Computed values

Task: estimate the r²SCAN result for Sb2Ir2O7 (Fd-3m).
Answer: density of states within about 0.4 eV of the Fermi level 0.333 states/eV per atom

Q: What does GGA-PBEsol give for HfZr2PdNi3As4 (Pm)?
A: The density of states within about 0.4 eV of the Fermi level is 0.364 states/eV per atom.

Q: What does rev-vdW-DF2 give for Sn3Pt2Se10 (P-3m1) (on the lattice of Sn3Pt2S10)?
A: The density of states within about 0.4 eV of the Fermi level is 0.204 states/eV per atom.

Q: What does r²SCAN+rVV10 give for IrWO4 (I4_1md)?
A: The density of states within about 0.4 eV of the Fermi level is 0.457 states/eV per atom.

Task: estimate the r²SCAN result for MnFe6Al5 (Cmmm).
Answer: density of states within about 0.4 eV of the Fermi level 1.014 states/eV per atom, spin polarisation near the Fermi level -36.61 % and largest spin moment on one atom 2.544 μB

Q: What does LDA give for Hf6AlGa2N3 (C2/m)?
A: The density of states within about 0.4 eV of the Fermi level is 0.341 states/eV per atom.

Task: estimate the LDA result for CoIrSb2O8 (P-1) (+0.75% biaxial strain in the (010) plane).
Answer: density of states within about 0.4 eV of the Fermi level 0.514 states/eV per atom

Task: estimate the r²SCAN result for V2Pt2S6TeSe (P1) (no spin).
Answer: density of states within about 0.4 eV of the Fermi level 0.453 states/eV per atom

Q: What does GGA-PBEsol give for LaCe2Sn3Bi6 (C2/m) (+2% uniaxial strain along [010])?
A: The density of states within about 0.4 eV of the Fermi level is 1.685 states/eV per atom, the energy relative to the unstrained cell is 1.956 meV/atom and the uniaxial stress, positive in tension is 1.105 GPa.

Q: What does LAK give for BaPbTiNbO6 (I4/mmm) (at 4.5 GPa)?
A: The density of states within about 0.4 eV of the Fermi level is 0.236 states/eV per atom.

Q: What does LDA give for alpha-ZrSi (Pnma)?
A: The density of states within about 0.4 eV of the Fermi level is 0.307 states/eV per atom.

Q: What does GGA-PBEsol give for Mg2ScNi9 (R-3m) (+1% biaxial strain in the (0001) plane)?
A: The density of states within about 0.4 eV of the Fermi level is 1.065 states/eV per atom, the spin polarisation near the Fermi level is -14.14 %, the largest spin moment on one atom is 0.196 μB, the energy relative to the unstrained cell is 2.019 meV/atom and the mean in-plane stress, positive in tension is 2.939 GPa.

Q: What does HSE06+D3(BJ) give for C18H8N4Te2 (C2/m) (+1% biaxial strain in the (001) plane)?
A: The density of states within about 0.4 eV of the Fermi level is 0.067 states/eV per atom.

Q: What does LDA give for GaBi5 (C2/c) (at 6 GPa)?
A: The density of states within about 0.4 eV of the Fermi level is 0.525 states/eV per atom.

Q: What does GGA-PBEsol give for Ga5AlN2As4 (Cm) (+3% uniaxial strain along [001], other dimensions held)?
A: The density of states within about 0.4 eV of the Fermi level is 0.053 states/eV per atom, the energy relative to the unstrained cell is 7.988 meV/atom and the uniaxial stress, positive in tension is 4.841 GPa.

Q: What does r²SCAN+SOC give for CrMoB4 (P6/mmm)?
A: The density of states within about 0.4 eV of the Fermi level is 0.372 states/eV per atom, the largest spin moment on one atom is 2.167 μB and the largest orbital moment on one atom, in size is 0.007 μB.

Task: estimate the r²SCAN result for 5H-BaCrO3 (remark: not the ground state).
Answer: density of states within about 0.4 eV of the Fermi level 0.454 states/eV per atom, spin polarisation near the Fermi level 99.98 % and largest spin moment on one atom 2.066 μB

Q: What does vdW-DF-C09 give for CaAs (P-62m) (+1% uniaxial strain along [0001], other dimensions held)?
A: The density of states within about 0.4 eV of the Fermi level is 0.132 states/eV per atom.

Task: estimate the optB86b-vdW result for Zr2FeAl3 (P6_3/mmc) (remark: not the ground state).
Answer: density of states within about 0.4 eV of the Fermi level 0.944 states/eV per atom and spin polarisation near the Fermi level 6.05 %

Q: What does GGA-PBEsol give for Ba2LuBiO6 (P4/mmm) (P4/mmm order with 33% unlike pairs)?
A: The density of states within about 0.4 eV of the Fermi level is 0.180 states/eV per atom and the energy relative to the Fm-3m order is 71.34 meV/atom.

Task: estimate the WC result for Ca2FeRu3Si2P2 (C2).
Answer: density of states within about 0.4 eV of the Fermi level 0.523 states/eV per atom

Task: estimate the HISS result for Mg5Ir6Al (Immm).
Answer: density of states within about 0.4 eV of the Fermi level 0.333 states/eV per atom

Q: What does r²SCAN give for Hf4Pt2In5 (P2/m) (-2.25% biaxial strain in the (001) plane)?
A: The density of states within about 0.4 eV of the Fermi level is 0.492 states/eV per atom, the energy relative to the unstrained cell is 10.34 meV/atom and the mean in-plane stress, positive in tension is -3.213 GPa.

Task: estimate the HSE result for BaSrNi2Rh4In8 (P2/m) (on the lattice of BaSrIr2Rh4In8).
Answer: density of states within about 0.4 eV of the Fermi level 0.429 states/eV per atom